Formula & Symmetry & Case & Theory & Remark & Isotropic ²⁹Si hyperfine coupling a [MHz] & Axial ²⁹Si hyperfine coupling b (A∥ = a + 2b) [MHz] \\
\hline
diamond cubic Si & Fd-3m & In on Si's site next to interstitial C, charge 0, spin 1/2, about Cs symmetry, nucleus: Si with 4 Si at 2.33 to 2.36 Å, 3.41 Å from the atom with the most spin, mean of 2 alike & r2SCAN on HSE06 geometries & sensitive to the k-mesh; the isotropic part lacks core polarization & -29.7 & -5.57 \\